First-principles data

rhombohedral lanthanum aluminium oxide, zirconium substitutional on lanthanum
functional: DFT-r2SCAN
remark: this charge state isn't settled
Zr–O nearest-neighbour bond length for charge -1: 2.23 Å
displacement of Zr from the lattice site in charge state -1: 0.70 Å